Computed values

compound	space group	functional	average DOS within approximately ±0.2 eV of the Fermi level [states/eV per atom]	spin polarization ratio near the Fermi energy [%]	largest local magnetic moment (spin contribution) [Bohr magnetons]
trigonal Fe5Sn	P-3m1	DFT (LDA)	0.856	-27.00	2.410